Simulation summary

Task: estimate the r²SCAN+rVV10//rev-vdW-DF2 result for CH3C(O)CHC(CH2)O adsorbed on Ru(0001) precovered with 15.7 Si per nm² (1.59 nm² cell) (remark: the same calculation in rev-vdW-DF2 missed its lab check on clean surfaces; the search may have missed a lower arrangement of the layer; the clean surface's cell may differ in width).
Answer: change in adsorption energy from the clean surface (positive if weaker) -0.59 eV

Q: What does rev-vdW-DF2 give for atomic H adsorbed on Mo(110) precovered with 1.7 PhEt per nm² (1.75 nm² cell, PhEt: ethylbenzene) (remark: this method missed its lab check on clean surfaces; the search may have missed a lower arrangement of the layer; the clean surface's cell may differ in width)?
A: The change in adsorption energy from the clean surface (positive if weaker) is 0.00 eV.

Task: estimate the RPBE//rev-vdW-DF2 result for Rh(CH2CHCH)(CO)2 adsorbed on Rh(111) precovered with 9.9 O per nm² (1.01 nm² cell) (remark: the same calculation in rev-vdW-DF2 missed its lab check on clean surfaces; the layer rearranges into a higher form than its reference, and a lower one may exist; the search may have missed a lower arrangement of the layer; it binds differently on the clean surface).
Answer: change in adsorption energy from the clean surface (positive if weaker) 2.66 eV

Q: What does RPBE//rev-vdW-DF2 give for NH3 on acac-precovered Ir(111) (1.9 acac/nm²) (1.61 nm² cell, acac: acetylacetonate) (remark: the same calculation in rev-vdW-DF2 missed its lab check on clean surfaces; the clean surface's cell may differ in width)?
A: The change in adsorption energy from the clean surface (positive if weaker) is 0.15 eV.